Simulation summary

compound & symmetry & functional & remark & mixing energy relative to Zn4S2SeTe and Mg4S2SeTe in the Pm structure [meV/atom] \\
\hline
ZnMg3S2SeTe & Pm & AM05 & doubtful: it includes the strain energy of another functional's geometry & -18.98 \\